Compound  Space group  System  Method  Remark  Total effective barrier to diffusion via V_Hf in the a direction at 300 °C, formation and migration included [eV]  Effective activation energy for diffusion along a via the Si antisite-vacancy pair at 300 °C (formation + migration) [eV]  Total effective activation energy along a for diffusion by vacancy pairs (divacancies) at 300 °C, formation plus migration [eV]  Effective activation energy for Hf interstitial-mediated diffusion along the a axis at 300 °C (formation + migration) [eV]
HfSi  Pnma, orthorhombic  Hf-rich by 0.2 at.%  RPBE + dilute-defect thermodynamics  the same calculation in r2SCAN missed its lab check on diffusion in compounds; a lower path may exist  7.74  14.23  5.51  7.36